Computed values

When the reaction MoCp2Cl2* + AlH2* → MoCp2Cl* + AlH2Cl* on Mo(110) is calculated with optB88-vdW//rev-vdW-DF2 (remark: this method puts whole depositions too far uphill), the reaction energy at infinite separation of the adsorbed species is -2.91 eV.
When the reaction OH* + tBuCOOH → O2CtBu* + H2O (tBuCOOH = pivalic acid) on amorphous Al2O3 with 7.2 OH per nm² (1.11 nm² cell) is calculated with r2SCAN+rVV10 (remark: not checked against measurements; one patch of a glass that a learned potential made; other bonds change too; the slab has a lower form), the ΔE_rxn (separated reactants → separated products) is -0.27 eV and the energy required to desorb the gaseous product is 1.13 eV.
We ran rev-vdW-DF2//r2SCAN+rVV10 on the reaction MoOCl4 → MoOCl3* + Cl* at a full inhibitor layer of butanal (bound by butanal → C4H7O* + ½ H2; 4.0 per nm²) on bare W(110) slab (slab cell with a surface area of 1.48 nm²) (remark: not checked against measurements; a product has no bond to the surface, and might desorb; the inhibitors move aside, over an unknown barrier) and found that its ΔEr for forming the adsorbed products from the non-interacting reactants is -1.37 eV.
When the reaction N-H* + SiHCl3 → N-SiHCl2* + HCl on amorphous Si2N2O (1.7 NH2/nm², 3.4 OH/nm², 3.4 NH/nm²) (slab cell with a surface area of 1.18 nm²) is calculated with ωB97M-V//r2SCAN+rVV10 (remark: not checked against measurements; its edge-sharing tetrahedra may be unusually reactive; one patch of a glass that a learned potential made; the product isn't quite the equation's; the slab has a lower form), the ΔE_rxn (separated reactants → separated products) is -0.08 eV.
When N2* → 2 N* on NH-precovered Rh(111) (4.0 NH/nm²) (lateral cell area: 1.01 nm²) is calculated with r2SCAN+rVV10//rev-vdW-DF2 (remark: not checked against measurements; the slab's lower magnetic state isn't used), the reaction energy at infinite separation of the adsorbed species is -0.30 eV.
We ran r2SCAN+rVV10 on the reaction RuO4 → RuO3* + O* at a full inhibitor layer of methanethiol (bound by MeSH → CH3S* + ½ H2; 6.3 per nm²) on bare Ru(0001) slab (slab cell with a surface area of 1.57 nm²) (remark: not checked against measurements; other bonds change too; the inhibitors move aside, over an unknown barrier) and found that its ΔEr for forming the adsorbed products from the non-interacting reactants is -3.64 eV.
We ran r2SCAN+rVV10 on the reaction [CH3O3S]* + Hf(NMe2)4 → NMe2* + [CH3O3S]Hf(NMe2)3 (Hf(NMe2)4 = tetrakis(dimethylamido)hafnium) at a full inhibitor layer of methanesulfonic acid (bound by MeSO3H + NH2* → CH3SO3* + NH3; 3.4 per nm²), less one molecule per cell, on non-crystalline Si3N4 with 4.3 surface NH2 and 4.3 surface NH per square nanometer (slab cell with a surface area of 1.16 nm²) (remark: not checked against measurements; its edge-sharing tetrahedra may be unusually reactive; one patch of a glass that a learned potential made; the separated products may be too high; the slab has a lower form) and found that its ΔE_rxn (separated reactants → separated products) is -0.64 eV.
When the dissociation of adsorbed CH3CN into adsorbed CH2CN and H on Ni(111) is calculated with rev-vdW-DF2 (remark: not checked against measurements), the reaction energy at infinite separation of the adsorbed species is 0.36 eV.